DFT results

With DFT-LDA, we obtain for the neutral nitrogen interstitial (N(i)) in SnCu3 in P63/mmc (24-atom supercell) a density of electronic states g(E) within roughly 0.4 eV on either side of the Fermi level of 0.312 states/eV per atom. Calculations on B1 lead(II) selenide(1 1 0) (8.6 Å slab) with r2SCAN meta-GGA yield an EA of 3.42 eV. In experiments on PbSe (Fm-3m), the electron affinity is 4.2 eV. Calculations on selenium on the nitrogen site (Se(N)) in willemite-II trisilicon tetranitride (1 out of 16) with PBE+D3 (remark: doubtful: it includes the strain energy of another functional's geometry) yield a substitution energy E_sub of 6.59 eV. With DFT (PBE), we obtain for Nb5TaC2N4 in Cm a calculated band gap of 0.00 eV. Calculations on the (100) surface of Cu3Se2 in P-421m (6.2 Å film) with PET-OMAD-S (machine-learned potential) yield a surface energy of 1.15 J/m2. With DFT (PBEsol), we obtain for the (11-20) facet of MoP (molybdenum monophosphide) in P-6m2 (4.8 Å slab) a surface energy of 2.57 J/m2. Calculations on a nanosheet of PtSTe in P3m1 (4 ML) with PBE+D3(BJ) yield a mean distance to the closest neighbouring atom of 2.537 Å, a thickness t measured between outermost atomic centres of 16.95 Å and a mean interlayer distance of 4.777 Å. With r2SCAN meta-GGA, we obtain for the neutral hydrogen interstitial (H(i)) in IrAl in R-3m (32-atom supercell) a density of electronic states g(E) within roughly 0.4 eV on either side of the Fermi level of 0.468 states/eV per atom. Calculations on AlGa3As2Sb2(11-20) in P3m1 (4.2 Å slab) with PBE+D3 (remark: doubtful: it includes the strain energy of another functional's geometry) yield a surface energy of 0.56 J/m2. Calculations on ReMo2NbS8 in Pm with PBE+D3(BJ) yield a ΔHf of -0.99 eV per atom. With r2SCAN+D3(BJ), we obtain for a nanosheet of ordered In0.25Ga0.75Se in P21/m (2 ML) a mean distance to the closest neighbouring atom of 2.473 Å, a thickness t measured between outermost atomic centres of 13.25 Å and a mean interlayer distance of 8.143 Å. With r2SCAN meta-GGA, we obtain for a nanosheet of WNbS4 in Pm (2 ML) a vacuum work function of 6.11 eV. With PET-OMat-S+D3(BJ) (machine-learned potential), we obtain for a nanosheet of SnSSe in Pm (2 ML) a cleavage energy of 0.34 J/m2. With WC, we obtain for the (100) surface of Pt2Pd3 in C2/m (12.1 Å film) (remark: doubtful: it includes the strain energy of another functional's geometry) a surface energy of 2.03 J/m2. Calculations on a nanosheet of In3Te4 in R-3m (2 ML) with LDA (VWN) yield a density of electronic states g(E) within roughly 0.2 eV on either side of the Fermi level of 0.227 states/eV per atom. Calculations on the (1 1 1) facet of Ru (ruthenium metal) in Fm-3m (8.7 Å slab) with DFT (PBEsol) yield a mean distance to the closest neighbouring atom of 2.582 Å, an extent of the slab's atomic coordinates along the surface normal of 6.378 Å and a shortest interatomic contact of 2.582 Å. With DFT (PBE), we obtain for TaTiSi4 in F222 a density of electronic states g(E) within roughly 0.2 eV on either side of the Fermi level of 0.263 states/eV per atom. With r2SCAN meta-GGA, we obtain for O substituting for N in V3GeN in Cmcm (1 in 6) a cell length a of 3.063 Å, a lattice constant b of 9.962 Å, a cell length c of 7.703 Å, an avg. dopant–NN distance (6 neighbors) of 2.031 Å and a volumetric strain based on volume per atom of 0.130 %. Calculations on NaLiTaNbO6 in R3 with DFT (PBEsol) yield a Voigt–Reuss–Hill shear modulus of 37.69 GPa, a Young's modulus E in the Hill approximation of 98.24 GPa, an elastic modulus C11 of 211.5 GPa, an elastic modulus C12 of 112.4 GPa, an elastic modulus C13 of 23.16 GPa and an elastic modulus C33 of 100.8 GPa. Calculations on La substituting for Ba in KBa4Sb3O in Fmmm (1 in 16) with DFT (PBE) yield a total magnetic moment per cell of 1 Bohr magnetons and a maximum site-projected spin moment of 0.061 Bohr magnetons. With r2SCAN meta-GGA, we obtain for B2 RuHf(1 1 0) in Pm-3m (13.6 Å slab) a vacuum work function of 4.35 eV. Calculations on Fe2SbAsS2(0 0 1) in P-1 (10.8 Å slab) with SCAN (remark: doubtful: it includes the strain energy of another functional's geometry) yield a surface energy of 1.14 J/m2. Calculations on a neutral Sb vacancy (next to 3 Al and 1 Ga) in InGaAlSb3 in P3m1 (24-atom cell) with DFT-LDA yield a calculated HOMO-LUMO gap of 0.000 eV. With SevenNet-l3i5 (machine-learned potential), we obtain for ordered Sc0.75In0.25N in Cmmm a bulk elastic modulus of 182 GPa. With DFT (PBEsol), we obtain for Zn2MgCdTe4 in Pm a V/N of 30.8 Å³ per atom. With DFT (PBE), we obtain for ordered Zr0.5Ti0.5N in P4/mmm a cell length a of 3.152 Å and a cell length c of 4.436 Å. With LAK, we obtain for the (100) surface of Al6P3As2Sb in C2 (18.0 Å film) (remark: doubtful: it includes the strain energy of another functional's geometry) a surface energy of 0.94 J/m2. With HSEsol, we obtain for Sb2SSeTe(0 1 0) in P21/m (8.1 Å slab) a calculated minimum direct band gap of 1.942 eV. Calculations on a sheet of NbMoS4 in C2/m (1 layer) with DFT-LDA yield a density of electronic states g(E) within roughly 0.2 eV on either side of the Fermi level of 0.510 states/eV per atom. Calculations on AgNa3Sb4Se7S in Cm with DFT (PBEsol) (remark: doubtful: the gap is so narrow that the bands may be inverted) yield a hole effective mass (harmonic mean over directions) of 0.548 m₀. Calculations on rock-salt zirconium monocarbide(0 0 1) in Fm-3m (11.7 Å slab) with DFT-LDA yield a density of electronic states g(E) within roughly 0.2 eV on either side of the Fermi level of 0.181 states/eV per atom. Calculations on Al2In2As2SbP in Pm with DFT (PBE) (remark: doubtful) yield a hole effective mass (harmonic mean over directions) of 0.363 m₀.